Simulation summary

optB88-vdW//r2SCAN+rVV10 run on pristine amorphous HfO₂, tricarbonyl(trimethylenemethane)ruthenium adsorbed, 1.19 nm² of surface per supercell (remark: not checked against measurements; one patch of a glass that a learned potential made; the adsorbed molecule has a nearly broken bond) finished: adsorption energy for molecular (undissociated) adsorption, negative if favourable = -1.11 eV
transition-state theory on rev-vdW-DF2//r2SCAN+rVV10 run on bare TiN(100), reaction Mo(CO)6 → Mo(CO)5* + CO* at a full inhibitor layer of methanesulfonic acid (bound by MeSO3H → CH3SO3* + ½ H2; 5.6 per nm²), 1.78 nm² cell, gas at 10 Pa (remark: not checked against measurements; from a constrained structure, not a true saddle; its electronic state is in doubt; with estimated vibrations) finished: log k (base 10, k in s⁻¹) for the surface reaction from the adsorbed state at 250 °C = -58.7